Calculated properties

Formula	Space group	Functional	Absorption cross section per particle volume (C_abs/V) for a small sphere immersed in water, 400 to 700 nm [μm²/μm³]	Absorption cross section per particle volume (C_abs/V) for a small sphere immersed in water, 700 to 1350 nm [μm²/μm³]
Y3Ni4Zn4	Immm	DFT (r2SCAN)	17	4.2
ZrRhIn	Pnma	DFT (r2SCAN)	13	4.8
Rh8Al	I4/mmm	DFT (r2SCAN)	8.8	1.8
LaRu2B6	Immm	DFT (r2SCAN)	16	5.4